Computed values

Task: estimate the WC result for MgCuGaTe$_{3}$ (Cm).
Answer: calculated VBM–CBM gap 0.36 eV

Q: What does LDA+U give for Sr$_{2}$MnTaO$_{6}$ (Fm-3m)?
A: The magnetization M is 0.40 μB per atom.

Task: estimate the PBEsol result for AgC$_{2}$N$_{3}$ (Pnma) (+3% biaxial strain in (001), no Poisson relaxation) (remark: doubtful).
Answer: harmonic average of the effective mass of holes over crystal directions 1.155 m₀

Task: estimate the PET-OMat-S (machine-learned potential) result for ZrTi$_{2}$Si$_{2}$ (P4/mbm) (ε = -3% along [001], all other strain components zero).
Answer: strain energy per atom 8.078 meV atom⁻¹ and uniaxial stress σ (positive in tension) -5.465 GPa